First-principles data

* near-interfacial P_Si defect with H incorporated in Si4O5N2-on-Si(001), at a depth of 1.0 Å in the Si from interface 1: HSE06 (remark: one site in one model; this method missed its lab check) isotropic P-31 hyperfine coupling of the atom with the most spin (charge state +1) 387.9 MHz